compound  symmetry  system  theory  remark  ¹⁰⁷Ag HFC tensor eigenvalue with the smallest absolute value [MHz]  intermediate-magnitude principal value of the ¹⁰⁷Ag hyperfine tensor [MHz]  ¹⁰⁷Ag HFC tensor eigenvalue with the largest absolute value [MHz]  core-polarization part of the isotropic ¹⁰⁷Ag hyperfine coupling [MHz]
wurtzite ZnO  P63mc  Ag on Zn's site next to F on O's site, charge +1, spin 1/2, about Cs symmetry, nucleus: Ag with 3 O at 2.05 to 2.14 Å, part of the defect and with the most spin  DFT-HSE06  transition-metal guests' couplings missed their lab check; the orbital term is left out, and may be large  47.9  56.9  136  16.0